Simulation summary

Within r²SCAN+U shifted to the HSE06 gap, TlMnScF6 in P312 is found to have a refractive index at long wavelengths of 1.54, an electronic permittivity of 2.37, a refractive index at 589 nm of 1.56, a birefringence at long wavelengths of 0.010, a birefringence at 589 nm of 0.010 and a Abbe number of 48.

Within r2SCAN, InZn2Sr3 in P4/mmm is found to have a bulk modulus of 29 GPa.

Within r2SCAN, triclinic Mo2Ag2O7 is found to have an energy above hull of 0.0 meV/atom, a cohesive energy of 4.95 eV/atom and a density of 5.81 g/cm³.

Within r2SCAN, Pt3Sc in P6_3/mmc is found to have a unscreened plasma energy of free electrons of 4.06 eV, a least unscreened plasma energy over polarisations of 3.80 eV, a lowest plasmon of 11.95 eV, a sunlight absorbed by an opaque piece of 42 %, a daylight through a 10 nm film of 15 % and a width of hyperbolic range of 0.00 eV.

Cs4SnGe3Cl12 in Im-3m was studied in r²SCAN+rVV10, where its mean Bader basin volume (Cs) equals 38.3 Å³, its mean Bader basin volume (Sn) equals 19.8 Å³, its mean Bader basin volume (Ge) equals 15.7 Å³ and its mean Bader basin volume (Cl) equals 31.4 Å³.

Within r2SCAN, HgBaF6 in R-3m is found to have a hole mass (in the ab plane) of 6.8 m_e and a hole mass (along c) of 2.9 m_e.

Zn2Pt4TiMg in P4/mmm was studied in r2SCAN, where its interband ε2 (0.5 eV) equals 44, its interband ε2 (0.75 eV) equals 46, its interband ε2 (1 eV) equals 32, its interband ε2 (1.25 eV) equals 26, its interband ε2 (1.5 eV) equals 21 and its interband ε2 (2 eV) equals 17.

Within r2SCAN, ZnCu3Ge in P-1 is found to have a mean Bader charge (Cu) of -0.05 e, a mean Bader charge (Zn) of 0.26 e and a mean Bader charge (Ge) of -0.10 e.